Calculated properties

- (10-10) PoY surface (#225), 3.8 Å film: GGA-PBEsol DOS within ~0.2 eV of EF 1.076 states/eV per atom
- (110) AuBiSn surface (#216), 12.1 Å film: vdW-DF3-opt2 (remark: doubtful) DOS within ~0.2 eV of EF 0.438 states/eV per atom
- Pb2Pd, (100)-oriented slab, about 14 Å thick, with Sn for the outermost Pb: LDA (remark: doubtful) DOS within ~0.2 eV of EF 0.595 states/eV per atom
- (110) AgHfZr surface (#123), 9.0 Å film: MS-B86bl DOS within ~0.2 eV of EF 1.263 states/eV per atom
- Ni2Zn2Ge, (10-10) film, about 14 Å thick (on the ordered crystal's own axes), with Pt for the outermost Ni: HSE DOS within ~0.2 eV of EF 0.310 states/eV per atom
- Se5V (#63), free-standing 2D crystal, 2 layers: r2SCAN+rVV10 (remark: doubtful: the k-mesh, or the interpolation on it, may be too coarse) DOS within ~0.2 eV of EF 0.090 states/eV per atom
- (010) Co2S2Sc7 surface (#44), 20.3 Å film: r²SCAN DOS within ~0.2 eV of EF 0.794 states/eV per atom
- NbPd2, (110)-oriented slab, about 9 Å thick, with Hf for the outermost Nb: HSE DOS within ~0.2 eV of EF 0.408 states/eV per atom
- Ca2Pd2Bi, (100) film, about 8 Å thick (on the ordered crystal's own axes), with Mg for the outermost Ca: rev-vdW-DF2 (remark: doubtful) DOS within ~0.2 eV of EF 0.371 states/eV per atom
- CrV, (010)-oriented slab, about 10 Å thick ({110} on the underlying cubic axes): vdW-DF3-opt2 DOS within ~0.2 eV of EF 0.971 states/eV per atom
- In5NiPd4 (#123): r2SCAN+rVV10 DOS within ~0.2 eV of EF 0.327 states/eV per atom
- (10-10) AsBa2GePt6 surface (#166), 7.7 Å film: r²SCAN DOS within ~0.2 eV of EF 0.351 states/eV per atom